DFT results

PBEsol ΔSCF on r²SCAN+rVV10 geometries predicts that a surface W atom (bonded to O and 10 W, and to Cl of the adsorbate; 1.1 Å below the adsorbate-free surface's top heavy atom; one of 2 alike) beside the adsorbed product of the step MoO2Cl2 → MoO2Cl* + Cl* on W(110), with half a layer of O in threefold hollows (2×1) (coverage 0.88 per nm²) (remark: its lab check passed, but had no case like this; the product may have lower forms) has a W 4f7/2 BE (vs. E_F, one-point calibration to experiment) of 31.58 eV and a tungsten 4f7/2 core-electron binding energy shift (ΔCEBE) from the same level in the substrate of 0.19 eV.